Simulation summary

Crystal  Symmetry  Case  Theory  Remark  Result
NaCl-type tin selenide  -  -1.2% uniaxial strain along [110]  hybrid DFT (HSE06)  -  E$_{strained}$ − E$_{unstrained}$ 0.728 meV per atom; uniaxial stress σ (positive in tension) -0.715 GPa
Cu$_{3}$HfSeS$_{3}$  R3m, No. 160  -  DFT (PBEsol)  -  density of states N(E) averaged over approximately E$_{F}$ ± 0.4 eV 0.689 states/eV per atom; Voigt–Reuss–Hill shear modulus 18.58 GPa; Hill Young's modulus E$_{H}$ 47.75 GPa; highest Γ-point phonon frequency of the simulation cell 379.5 cm⁻¹; alloy formation enthalpy from the P-43m parent compounds HfCu$_{3}$S$_{4}$ and HfCu$_{3}$Se$_{4}$ -3.872 meV per atom; isotropic Poisson ratio (VRH) 0.285
Ru2Co2Ni  P2/m  -1% biaxial strain in the (001) plane  PBEsol+SOC  -  calculated VBM–CBM gap 0.00 eV
ZnPd$_{2}$Pt$_{2}$  Immm, No. 71  -  hybrid DFT (HSE06)  -  heat of formation -0.33 eV/atom
MgHg3O4  P-43m  -  DFT (r2SCAN)  -  heat of formation -0.87 eV/atom
ScGeO  P4/nmm, No. 129  -  DFT (r2SCAN)  -  direction-averaged ω$_{p}$ 5.611 eV; basal-plane Drude plasma energy ħω_p 6.662 eV; Drude plasma frequency for light polarized along c 2.383 eV; mean ρ$_{0}$ × λ over crystal directions 11.17 10⁻¹⁶ Ω m²; ρ$_{0λ}$ within the basal plane 8.126 10⁻¹⁶ Ω m²; ρλ product along [001] 44.49 10⁻¹⁶ Ω m²
Ir$_{3}$Ru  I4/mmm, No. 139  -  r²SCAN+SOC  -  density of states N(E) averaged over approximately E$_{F}$ ± 0.2 eV 0.889 states/eV per atom; ⟨v$_{F}$⟩ 6.225 10⁵ m/s
AlTl$_{2}$LiF$_{6}$  Fm-3m, No. 225  -  DFT (PBEsol)  without LO-TO splitting  top zone-centre optical mode 526 cm⁻¹
Ni$_{2}$IrRu$_{3}$  P3m1, No. 156  -  vdW-DF  -  volume 13.7 Å³/atom
InPdPt  C2/m, No. 12  -  SG4  -  density of states N(E) averaged over approximately E$_{F}$ ± 0.2 eV 0.337 states/eV per atom
Pt$_{5}$Ba  P6/mmm, No. 191  -  DFT (r2SCAN)  doubtful  density of states N(E) averaged over approximately E$_{F}$ ± 0.2 eV 0.685 states/eV per atom
ordered CuBTe$_{1.5}$S$_{0.5}$  C2, No. 5  -  hybrid DFT (HSE06)  -  heat of formation -0.05 eV/atom